Simulation summary

We ran HSE06+D3 on AlBrI2 (space group P-1) and found that its theoretical lowest direct bandgap is 4.321 eV. We ran vdW-DF2 on Ba₂SrSb₂ (space group P3̄m1) (at the lattice parameters of Ba₂SrBi₂) and found that its theoretical lowest direct bandgap is 0.416 eV. We ran hybrid DFT (HSE06) on Ca₂ScAuO₆ (space group Fm3̄m) and found that its theoretical lowest direct bandgap is 3.558 eV. When BNbO₄ (space group F4̄3m) is calculated with DFT (r2SCAN), the theoretical lowest direct bandgap is 5.187 eV. We ran hybrid DFT (HSE06) on SrPbCdO₂Br₂ (space group Cm) (at the lattice parameters of BaPbCdO₂Br₂) and found that its theoretical lowest direct bandgap is 3.921 eV. We ran DFT (PBEsol) on Na₃Ba₂CaP₂As (space group Amm2) (at the lattice parameters of Na₃Ba₂CaP₂Sb) and found that its theoretical lowest direct bandgap is 1.137 eV. We ran HSE12s on Al₂AsBi (space group I4̄2d) and found that its theoretical lowest direct bandgap is 1.390 eV. When Si₇Ge₉ (space group P3m1) (uniaxially strained by +2.4% along [0001]) is calculated with DFT (LDA) (remark: doubtful: the gap is so narrow that the bands may be crossed or inverted), the theoretical lowest direct bandgap is 0.492 eV. We ran hybrid DFT (HSE06) on Mg₂SSe (space group R3̄m) and found that its theoretical lowest direct bandgap is 3.740 eV. When NaKSe (space group P4/nmm) is calculated with hybrid DFT (HSE06), the theoretical lowest direct bandgap is 2.481 eV. When AgHg₂AlTe₄ (space group I4̄2m) (at p = 3 GPa) is calculated with r2SCAN+rVV10, the theoretical lowest direct bandgap is 0.730 eV. We ran hybrid DFT (HSE06) on β-Zn2P2O7 (space group C2/m) and found that its theoretical lowest direct bandgap is 6.456 eV. We ran sX-LDA on Na2PdH6 (space group Fm-3m) and found that its theoretical lowest direct bandgap is 3.946 eV. We ran HSE06+D3(BJ) on Mo₂S₂SeTe (space group Cm) (biaxial ε∥ = +2%, (100) plane) and found that its theoretical lowest direct bandgap is 1.550 eV, its E_strain is 11.78 meV/atom and its mean in-plane normal stress in the tension-positive convention is 4.935 GPa. When BaSrSi (space group F4̄3m) is calculated with TASK, the theoretical lowest direct bandgap is 0.854 eV. We ran vdW-DF3-opt2 on InAl₃P₂Sb₂ (space group Cm) (applied [010]–[001] shear of +0.75%) and found that its theoretical lowest direct bandgap is 0.679 eV.